{"compound": "rock-salt ZnO", "space_group": "Fm-3m", "system": "-0.5% uniaxial strain along [111]", "method": "DFT-r2SCAN", "theoretical band gap [eV]": 1.57, "experiment": "unstrained ZnO (P63mc): band gap = 3.2 eV (300 K)"}
{"compound": "GeBiSbS4", "system": "sheet", "method": "DFT (LDA)", "remark": "doubtful: the gap is so narrow that the bands may be crossed or inverted", "theoretical band gap [eV]": 0.02}
{"compound": "TaNb2AsO10", "space_group": "Cm", "system": "at p = 8 GPa", "method": "r2SCAN0", "theoretical band gap [eV]": 5.04}
{"compound": "delta-AuSn", "space_group": "P63/mmc", "system": "-0.75% uniaxial strain along [0001]", "method": "PBEsol+D3(BJ)+SOC", "theoretical band gap [eV]": 0.00, "experiment": "unstrained AuSn (B8_1, P63/mmc): band gap = 0 eV (a metal, no gap)"}